ordered Ba0.5Sr0.5TiO3 (I4mm, No. 107), neutral O vacancy (V_{O}) (5-fold site), 30-atom cell, chemical potentials of the pure elements
functional: DFT (PBE)
remark: doubtful: it includes the strain energy of another functional's geometry
formation energy: 5.41 eV

LaSbTe (P4/nmm, No. 129), neutral La vacancy (V_{La}), 24-atom cell, chemical potentials of the pure elements
functional: MACE-MPA-0 (machine-learned potential)
formation energy: 5.39 eV

MgCuSn (F-43m), neutral Mg vacancy, 24-atom cell, from the pure elements
functional: DFT (PBEsol)
remark: doubtful
formation energy: 1.87 eV

magnesium germanium nitride (MgGeN2) (R-3m, No. 166), neutral H interstitial (H_{i}), 28-atom cell, chemical potentials of the pure elements
functional: DFT (PBE)
remark: doubtful: it includes the strain energy of another functional's geometry
formation energy: 2.85 eV

Ge11Pb (P3m1, No. 156), neutral Ge vacancy (V_{Ge}) (site 3 of 11), in the germanium-rich limit, using a cell of 48 atoms
functional: PET-OMat-S (machine-learned potential)
formation energy: 0.08 eV

ordered WS0.5Se1.5 (P3m1, No. 156), neutral Se vacancy (V_{Se}) (site 1 of 3), 24-atom cell, chemical potentials of the pure elements
functional: rev-vdW-DF2
formation energy: 3.03 eV

ordered Ga0.5Al1.5O3 (Cm, No. 8), neutral O vacancy (V_{O}) (site 2 of 6), 30-atom cell, chemical potentials of the pure elements
functional: SevenNet-l3i5 (machine-learned potential)
formation energy: 7.12 eV

cadmium tin diarsenide (CdSnAs2) (R-3m, No. 166), neutral As antisite on the Sn site (As_{Sn}), 28-atom cell, chemical potentials of the pure elements
functional: r2SCAN meta-GGA
formation energy: 0.62 eV

AuCdSn2 (P-3m1, No. 164), neutral Au antisite on the Cd site (Au_{Cd}), 36-atom cell, chemical potentials of the pure elements
functional: PET-MAD-S 1.6 (machine-learned potential)
formation energy: -0.05 eV

ordered MoSe0.5Te1.5 (P3m1, No. 156), neutral Te vacancy (V_{Te}) (site 2 of 6), 36-atom cell, chemical potentials of the pure elements
functional: DFT-LDA
remark: doubtful: it includes the strain energy of another functional's geometry
formation energy: 2.19 eV

ordered In0.8Al0.2As0.2P0.8 (Cm, No. 8), neutral Li interstitial (Li_{i}), 30-atom cell, chemical potentials of the pure elements
functional: SCAN
remark: doubtful: it includes the strain energy of another functional's geometry
formation energy: 0.23 eV

antimony sulphoiodide (SbSI) (Pnma, No. 62), neutral Sb vacancy (V_{Sb}), 24-atom cell, chemical potentials of the pure elements
functional: PBE+D3(BJ)
formation energy: 3.73 eV

defect chalcopyrite manganese gallium sulfide, neutral Ga vacancy (V_{Ga}) (site 1 of 2), 35-atom cell, chemical potentials of the pure elements
functional: DFT (PBE)
formation energy: 3.75 eV

WSiC2 (P63mc), neutral W-on-Si antisite, 32-atom cell, from the pure elements
functional: SevenNet-l3i5 (machine-learned potential)
formation energy: 1.50 eV

ordered MoS0.75Se0.75Te0.5 (Pm, No. 6), neutral Te antisite on the Se site (Te_{Se}) (site 3 of 3), 24-atom cell, chemical potentials of the pure elements
functional: PBE+D3(BJ)
formation energy: 0.64 eV

Mo3NbSe8 (Pmm2, No. 25), neutral Mo vacancy (V_{Mo}) (site 3 of 3), 24-atom cell, chemical potentials of the pure elements
functional: PBE+D3(BJ)
formation energy: 5.25 eV

SrCu2Sb2 (P4/nmm), neutral Cu vacancy (5-fold site), 30-atom cell, from the pure elements
functional: DFT (PBEsol)
formation energy: 0.26 eV

ordered Zr0.5Ti0.5N (P4/mmm, No. 123), neutral Ti vacancy (V_{Ti}), 32-atom cell, chemical potentials of the pure elements
functional: DFT (PBE)
formation energy: 2.54 eV

ordered Ge2.5Si0.5N4 (I-4, No. 82), neutral Si self-interstitial (Si_{i}), 28-atom cell, chemical potentials of the pure elements
functional: DFT (PBE)
remark: doubtful
formation energy: 5.05 eV

ordered GeS0.25Se0.5Te0.25 (Pm, No. 6), neutral Te vacancy (V_{Te}), 32-atom cell, chemical potentials of the pure elements
functional: r2SCAN+rVV10
remark: doubtful: it includes the strain energy of another functional's geometry
formation energy: 1.88 eV

BiCa6Cl6P (P4/mmm, No. 123), neutral Cl vacancy (V_{Cl}) (site 2 of 3), 28-atom cell, chemical potentials of the pure elements
functional: DFT (PBE)
formation energy: 4.36 eV

MoSe2Te2Ti (P3m1, No. 156), neutral Te vacancy (V_{Te}) (next to 3 Ti), 24-atom cell, chemical potentials of the pure elements
functional: PBE+D3(BJ)
formation energy: 1.21 eV

AlCu2Sn (P-6m2, No. 187), neutral Cu antisite on the Sn site (Cu_{Sn}), 32-atom cell, chemical potentials of the pure elements
functional: DFT (PBE)
remark: doubtful: it includes the strain energy of another functional's geometry
formation energy: 0.72 eV

ordered Sn0.5Ge0.5O2 (Cmmm, No. 65), neutral F interstitial (F_{i}), 24-atom cell, chemical potentials of the pure elements
functional: AM05
remark: doubtful: it includes the strain energy of another functional's geometry
formation energy: 1.42 eV

ordered Ge0.125Si0.875 (P3m1, No. 156), neutral Xe interstitial (Xe_{i}), in the germanium-rich limit, using a cell of 32 atoms
functional: DFT (PBEsol)
formation energy: 6.67 eV

ordered AlAs0.5Sb0.5 (R3m, No. 160), neutral H interstitial (H_{i}), 28-atom cell, chemical potentials of the pure elements
functional: DFT (PBE)
remark: doubtful: it includes the strain energy of another functional's geometry
formation energy: 1.05 eV

cubic perovskite Cl3CsHg, neutral Hg vacancy (V_{Hg}), 40-atom cell, chemical potentials of the pure elements
functional: DFT (PBE)
remark: doubtful: it includes the strain energy of another functional's geometry
formation energy: 1.66 eV

Al3Cu2 (P-1, No. 2), neutral Al antisite on the Cu site (Al_{Cu}), in the copper-rich limit, using a cell of 35 atoms
functional: PET-OMAD-S (machine-learned potential)
formation energy: 0.87 eV

Ba2O9SrTi3 (P4mm, No. 99), neutral O vacancy (V_{O}) (site 6 of 6), 30-atom cell, chemical potentials of the pure elements
functional: MACE-MPA-0 (machine-learned potential)
formation energy: 4.78 eV

ordered Sc0.5Al0.5N (R-3m, No. 166), neutral N self-interstitial (N_{i}), 32-atom cell, chemical potentials of the pure elements
functional: TPSS
remark: doubtful: it includes the strain energy of another functional's geometry
formation energy: 3.88 eV

NaIn2 (P6/mmm), neutral B interstitial, 36-atom cell, Na-rich
functional: r2SCAN meta-GGA
remark: doubtful: it includes the strain energy of another functional's geometry
formation energy: 2.03 eV

tetragonal barium titanium oxide, neutral Ba vacancy (V_{Ba}), 40-atom cell, chemical potentials of the pure elements
functional: PET-OMat-S (machine-learned potential)
formation energy: 7.93 eV